{"compound": "cadmium oxyorthosilicate (Cd3SiO5)", "space_group": "P4/nmm", "method": "PBEsol", "conduction-band effective mass [m₀]": 0.24}